bare bixbyite Y2O3(111) slab, etch step *YCl + HCl(g) → *YCl-Cl + H (on 1 O) (HCl splitting its H-Cl bond; once the site has reacted with 1 HCl), 1.94 nm² supercell by r2SCAN+rVV10 (remark: not checked against measurements) -> adsorption energy before reaction (negative if bound) -0.38 eV, reaction energy (from the separated reactants to the product) -1.65 eV
hydroxylated monoclinic ZrO2(-111), with 2.3 terminal OH, 2.3 bridging OH and 2.3 H2O per nm², reaction O-H* + TiCl4 → O-TiCl3* + HCl (first ligand exchange), 1.33 nm² surface cell by HSE06-D3(BJ)//r2SCAN+rVV10 (remark: not checked against measurements; includes a rearrangement of the surface; other bonds change too) -> adsorption energy before reaction (negative if bound) -2.44 eV
bare InN(0001)-2×2 surface with In adatoms, reaction Si2H6(g) → SiH3* + SiH3* (dissociative adsorption; SiH3 goes to the In adatom and SiH3 to the In rest atom) at an adatom and the nearest rest atom (bare In and bare In), surface cell area 1.30 nm² by RPBE//r2SCAN+rVV10 (remark: not checked against measurements; its electronic state is in doubt; the surface has already gained unpaired spins) -> adsorption energy before reaction (negative if bound) 0.12 eV
bare amorphous Al2O3, etch step COF2(g) → COF (on 1 Al and 1 O) + F (on 1 Al), with the surface's O-Al parted (COF2 breaking its C-F bond), 1.11 nm² cell by r2SCAN+rVV10 (remark: not checked against measurements; one patch of a glass that a learned potential made; the adsorbed state is a chemically bound adduct; the path starts from an adduct) -> adsorption energy before reaction (negative if bound) -1.79 eV
hydroxylated (101) face of α-cristobalite (SiO2) bearing 4.9 Q³ silanols per nm², etch step (*O)SiCl3 + HCl(g) → *OH + SiCl4(g) (HCl breaking the last Si-O back bond; once the site has reacted with 2 HCl), 1.63 nm² supercell by HSE06-D3(BJ)//r2SCAN+rVV10 (remark: not checked against measurements) -> adsorption energy before reaction (negative if bound) -0.50 eV, reaction energy (from the separated reactants to the separated products) 0.53 eV, reaction energy (from the separated reactants to the adsorbed products, before desorption) 0.08 eV, desorption energy of the gaseous product 0.45 eV
dimerized Si(100)-(2×1) with one terminal Si-H bond per dimer atom, etch step H2O2(g) → H2O (near the surface, with no covalent bond to it) + O (on the site's neighbour Si and a further Si), with the surface's Si-Si and P-Si parted (the first reaction of H2O2 near the Si-Si back bond of (*Si)2(*SiH)SiH; doped with P; P in place of a subsurface Si, two bonds from the site), 1.18 nm² supercell by rev-vdW-DF2//r2SCAN+rVV10 (remark: not checked against measurements; a state is metallic, and so sensitive to the k-mesh) -> adsorption energy before reaction (negative if bound) -0.30 eV
hydrogen-terminated Si(001)-2×1 surface, reaction GeH3SiH3(g) + H* → GeH3* + SiH4(g) (exchange with a surface group; the molecule's Ge atom gives one of its own H atoms to the leaving group, and takes the surface's) at a surface Ge atom next to Si, 2.36 nm² surface cell by r2SCAN+rVV10 (remark: not checked against measurements) -> adsorption energy before reaction (negative if bound) -0.35 eV, reaction energy (from the separated reactants to the separated products) -0.42 eV, reaction energy (from the separated reactants to the adsorbed products, before desorption) -0.63 eV, desorption energy of the gaseous product 0.21 eV
pristine Ta(110) surface, reaction HfCl4 → HfCl3* + Cl* (dissociative adsorption), surface cell area 1.23 nm² by rev-vdW-DF2//r2SCAN+rVV10 (remark: not checked against measurements) -> adsorption energy before reaction (negative if bound) -2.66 eV, reaction energy (from the separated reactants to the product) -2.94 eV
hydroxylated wurtzite ZnO(0001), OH_br density = 5.6 nm⁻² (br = bridging), reaction O-InMe(dmp)* + H2O → O-In(OH)(dmp)* + CH4 (co-reactant's ligand exchange; following O-H* + InMe2(dmp) → O-InMe(dmp)* + CH4; the grafted In is bonded to one O and one OH of the surface; dmp = 3-dimethylaminopropyl), surface cell area 1.08 nm² by ωB97M-V//r2SCAN+rVV10 (remark: not checked against measurements; the polar slab has an unscreened field; the reference surface relaxed to a lower form) -> adsorption energy before reaction (negative if bound) -0.99 eV, reaction energy (from the separated reactants to the separated products, at the best site found) -0.79 eV
hydroxylated β-Ga2O3(010) with surface densities of 5.8 nm⁻² terminal OH and 5.8 nm⁻² bridging OH, etch step HBr(g) → Br (on 1 Ga) + H (on 1 OH) (HBr splitting its H-Br bond, starting over Ga and O), 1.37 nm² supercell by HSE06-D3(BJ)//r2SCAN+rVV10 (remark: not checked against measurements) -> adsorption energy before reaction (negative if bound) -0.40 eV
clean InP(111)A-(2×2) surface, reaction AsH2C(CH3)3(g) → AsHC(CH3)3* + H* (dissociative adsorption; AsHC(CH3)3 goes to the In atom and H to the P atom) at two bonded surface atoms (bare In and bare P), surface cell area 1.80 nm² by RPBE//r2SCAN+rVV10 (remark: not checked against measurements) -> adsorption energy before reaction (negative if bound) 0.01 eV, reaction energy (from the separated reactants to the product) -0.21 eV
bare InAs(111)B-(2×2), reaction AsH2C(CH3)3(g) → AsHC(CH3)3* + H* (dissociative adsorption) at two atoms of one trimer (bare As and bare As), surface cell area 1.92 nm² by rev-vdW-DF2//r2SCAN+rVV10 (remark: not checked against measurements) -> adsorption energy before reaction (negative if bound) -0.43 eV, reaction energy (from the separated reactants to the product) -0.28 eV
(100) facet of LiF, ligand transfer F* + AlH(CH3)2 → H* + AlF(CH3)2, which hands H to a top Li atom (originally bonded to 5 F), surface unit cell of 1.18 nm² by HSE06-D3(BJ)//r2SCAN+rVV10 (remark: not checked against measurements) -> adsorption energy before reaction (negative if bound) -1.52 eV
bare TiN(100), reaction SiCl4 → SiCl3* + Cl* (dissociative adsorption), 1.16 nm² cell by RPBE//r2SCAN+rVV10 (remark: not checked against measurements) -> adsorption energy before reaction (negative if bound) -0.25 eV, reaction energy (from the separated reactants to the product) -0.57 eV, reaction energy (from the separated reactants to the product, at the best site found) -1.24 eV
clean Ge(001)-2×1, reaction Si4H10(g) → Si2H5* + Si2H5* (dissociative adsorption; the two halves go to facing atoms of two dimer rows) at whichever two nearby dimer atoms give the lowest path (bare Ge and bare Ge), 2.56 nm² cell by RPBE//r2SCAN+rVV10 (remark: not checked against measurements) -> adsorption energy before reaction (negative if bound) 0.61 eV, reaction energy (from the separated reactants to the product) -0.41 eV, reaction energy (from the separated reactants to the product, at the best site found) -0.51 eV
(10-10) face of AlN with one F adsorbed on each topmost Al site and one H on each topmost N site, etch step *Al + *NH2 + HF(g) → *Al-F + NH3(g) (HF turning NH2 into NH3; once the site has reacted with 1 HF), 0.93 nm² supercell by r2SCAN+rVV10 (remark: not checked against measurements) -> adsorption energy before reaction (negative if bound) -0.59 eV, reaction energy (from the separated reactants to the separated products) -0.96 eV, reaction energy (from the separated reactants to the adsorbed products, before desorption) -2.21 eV, desorption energy of the gaseous product 1.25 eV
β-Si3N4(0001) with 6.0 NH2 and 6.0 NH per nm², reaction N-H* + Al(OMe)3 → N-Al(OMe)2* + MeOH (first ligand exchange), 1.50 nm² cell by RPBE//r2SCAN+rVV10 (remark: not checked against measurements) -> adsorption energy before reaction (negative if bound) -0.88 eV, reaction energy (from the separated reactants to the separated products) 0.30 eV, reaction energy (from the separated reactants to the separated products, at the best site found) -0.05 eV, reaction energy (from the separated reactants to the adsorbed products, before desorption) 0.67 eV, desorption energy of the gaseous product -0.36 eV
diamond(001)-2×1 with the rest of the surface covered by H, reaction NH3(g) → NH2* + H* (dissociative adsorption) at the two atoms of one dimer (bare C and bare C), surface cell area 1.01 nm² by RPBE//r2SCAN+rVV10 (remark: not checked against measurements) -> adsorption energy before reaction (negative if bound) 0.00 eV, reaction energy (from the separated reactants to the product) -2.06 eV
bare m-HfO2(-111), reaction MeOH → OMe* + H* (dissociative adsorption), 1.31 nm² surface cell by r2SCAN+rVV10 (remark: not checked against measurements) -> adsorption energy before reaction (negative if bound) -1.58 eV, reaction energy (from the separated reactants to the product) -1.63 eV
clean MgO(100), reaction H2O → OH* + H* (dissociative adsorption), surface cell area 1.41 nm² by HSE06-D3(BJ)//r2SCAN+rVV10 (remark: not checked against measurements) -> adsorption energy before reaction (negative if bound) -0.63 eV
NH2/OH/NH-terminated a-Si2N2O (1.7, 3.4 and 3.4 groups/nm², respectively), etch step (*O)Si(OH)3 + H2O(g) → *OH + Si(OH)4(g) (H2O breaking the last Si-O back bond; once the site has reacted with 2 H2O), Si center with Si-O distances of 1.62, 1.62, 1.63 and 1.63 Å before reaction, 1.62 Å bond cleaved, 1.18 nm² simulation cell by HSE06-D3(BJ)//r2SCAN+rVV10 (remark: not checked against measurements; one patch of a glass that a learned potential made; one site of one small amorphous model; the surface is metastable, as it has a lower form) -> adsorption energy before reaction (negative if bound) -0.54 eV
otherwise H-terminated 4H-SiC(0001), reaction H(g) + CH3* → CH2* + H2(g) (abstraction by a radical) at a surface Si atom, with an H-terminated Si neighbour, 0.98 nm² supercell by ωB97M-V//r2SCAN+rVV10 with a CCSD(T) cluster correction (remark: not checked against measurements) -> adsorption energy before reaction (negative if bound) 0.02 eV, reaction energy (from the separated reactants to the separated products) -0.10 eV, reaction energy (from the separated reactants to the adsorbed products, before desorption) -0.15 eV, desorption energy of the gaseous product 0.05 eV
5-fold site on the ScF3(100) surface, ligand transfer F* + AlCl(CH3)2 → CH3* + AlFCl(CH3), which hands CH3 to a top Sc atom (originally bonded to 5 F; already with 1 CH3 in place of as many F), surface unit cell of 1.62 nm² by ωB97M-V//r2SCAN+rVV10 (remark: not checked against measurements) -> adsorption energy before reaction (negative if bound) -2.36 eV
clean Cu2O(111) surface, etch step CF4(g) → CF3 (near the surface, with no covalent bond to it) + F (on 1 Cu), with the surface's Cu-Cu and Cu-Cu formed (CF4 breaking its C-F bond), 1.24 nm² supercell by RPBE//r2SCAN+rVV10 (remark: not checked against measurements; the surface is metastable, as it has a lower form) -> adsorption energy before reaction (negative if bound) 0.26 eV, reaction energy (from the separated reactants to the product) 1.81 eV